Within r2SCAN, Y4HfRh5 (110) (space group P4/mmm) (4.7 Å film) (remark: doubtful) is found to have a D(E) averaged from about 0.2 eV below to about 0.2 eV above EF of 0.651 states/eV per atom.

Within vdW-DF2, Sc5Pd4Au (101) (space group P4/mmm) (12.8 Å film) is found to have an E_vac − EF of 4.12 eV.

Within mBEEF, a Pd atom occupying an Ag lattice site (next to 4 Ag and 8 Al) in Ag3Al5 (space group P-4m2) (1 in 12) is found to have a D(E) averaged from about 0.4 eV below to about 0.4 eV above EF of 0.354 states/eV per atom.

Within HSE06, neutral antisite Au on the Al sublattice in LaAu2AgAl2 (space group P-3m1) (24-atom cell) is found to have a D(E) averaged from about 0.4 eV below to about 0.4 eV above EF of 0.392 states/eV per atom.

Cr2Al3 (110) (space group P4132) (9.1 Å film) was studied in r2SCAN, where its E_vac − EF equals 4.24 eV.

Within rMS-RPBEl, In6P2As3Sb (space group P2/m) is found to have a D(E) averaged from about 0.4 eV below to about 0.4 eV above EF of 0.440 states/eV per atom.

The (11-20) surface of TaWMo2C4 (space group P3m1) (4.4 Å film) was studied in r2SCAN, where its mean nearest-neighbor separation equals 2.076 Å, its distance between the top and bottom atomic planes of the slab equals 2.840 Å and its smallest interatomic separation equals 2.022 Å.

The (010) surface of HfCoSi (space group Pnma) (9.5 Å film) was studied in r²SCAN+rVV10, where its E_vac − EF equals 4.53 eV.

Within mTASK, a Pt atom occupying a Ti lattice site (site 2 of 2) in γ-Ti3O5 (1 in 12) is found to have a D(E) averaged from about 0.4 eV below to about 0.4 eV above EF of 0.427 states/eV per atom.

Within HSE06, a N atom occupying an O lattice site in Ag2AsOF5 (space group Imm2) (1 in 4) is found to have a theoretical largest gap near EF of 2.688 eV, a theoretical HOMO-LUMO gap of 2.688 eV, a total spin moment per cell of 1 μB and a largest atomic spin magnetic moment of 0.676 μB.

A neutral P vacancy in K4PtP2 (space group R-3m) (28-atom cell, from the pure elements) was studied in BEEF-vdW (remark: doubtful: it includes the strain energy of another functional's geometry), where its formation energy equals 1.76 eV.

K2NaNbSe4 (space group I-42m) was studied in TASK, where its orientationally averaged effective hole mass (harmonic average) equals 1.059 m₀.

Zr3Au2In (110) (space group P4/mmm) (8.7 Å film) was studied in HSE06 (remark: doubtful: it includes the strain energy of another functional's geometry), where its surface formation energy equals 1.45 J m⁻².

A neutral missing Si atom (site 3 of 3) in SnGe8Si3 (space group Pm) (24-atom cell, from the pure elements) was studied in TPSS (remark: doubtful: it includes the strain energy of another functional's geometry), where its formation energy equals 1.83 eV.

Within PBEsol, ordered Mg0.25Zn0.75Rh (11-20) (space group R-3m) (8.5 Å film) is found to have a surface formation energy of 1.91 J m⁻².

Rb2CaZn2Se2S2 (space group Cm) was studied in PBEsol, where its volume per atom equals 25.8 Å^3/atom.